First-principles data

Task: estimate the CHGNet 0.3.0 (machine-learned potential) result for FePd₂Co₅ (I4/mmm, no. 139) (at 1.5 GPa).
Answer: mean atomic volume 12.1 Å3/atom

Task: estimate the LAK result for Y2ScGaN4 (C2/m).
Answer: directionally averaged hole effective mass (harmonic mean) 0.567 m0

Q: What does rev-vdW-DF2 give for Sr₂Ca₂Si₃GeN₄ (Pm, no. 6)?
A: The electronic density of states near the Fermi level (within about 0.4 eV) is 0.194 states/eV per atom.

Q: What does GGA-PBEsol give for Nb₆NiAu (Pm3̄, no. 200)?
A: The Poisson's ratio (Voigt–Reuss–Hill average) is 0.321, the longitudinal sound velocity vl (polycrystalline) is 5.505 km/s, the transverse wave speed cT in a polycrystalline solid is 2.829 km/s and the elastic Debye temperature θD is 369.4 K.

Q: What does N12 give for LiBa₂AuAs₂ (P6̄m2, no. 187)?
A: The bulk modulus K is 45 GPa.

Task: estimate the r2SCAN+D3(BJ) result for C₈H₂Cl₄O₄ (C2/m, no. 12) (at 4.5 GPa) (remark: doubtful).
Answer: electron effective mass m* 2.04 m0

Task: estimate the GGA-PBEsol result for FeCoPt (Pnma, no. 62).
Answer: frequency of the lowest Γ-point optical mode (negative values denote imaginary frequencies) 64.40 cm-1

Task: estimate the GGA-PBEsol result for Mn₄FePtNi₄ (P4mm, no. 99) (remark: doubtful: a reported test of magnetic order or of stability may not show what is said of it).
Answer: magnetic moment 1.95 μB/atom

Q: What does LDA give for C₁₃H₁₀N₄O₅ (C2, no. 5) (at 0.5 GPa) (remark: doubtful)?
A: The electron effective mass m* is 3.48 m0.

Q: What does r²SCAN give for Heusler GdAg₂In?
A: The electronic density of states near the Fermi level (within about 0.2 eV) is 0.335 states/eV per atom, the avg. Fermi velocity vF is 7.418 10⁵ m/s, the spin polarization P close to the Fermi level is -18.96 % and the largest single-site spin moment (m_max) is 7.142 μ_B.

Task: estimate the GGA-PBEsol result for Ta3Mn8Hg (P3m1).
Answer: magnetic moment 0.07 μB/atom

Q: What does SevenNet-l3i5 (machine-learned potential) give for IrTi₇ (Fm3̄m, no. 225)?
A: The E_form is -0.22 eV per atom.